Computed values

Mo (space group Im-3m), Si-H pair (Si on Mo's site and interstitial H), 108-site supercell, 3.62 Å apart, sharing 1 host neighbour, H beside 4 Mo by DFT (r2SCAN) -> shortest H-Mo interatomic distance 1.83 angstrom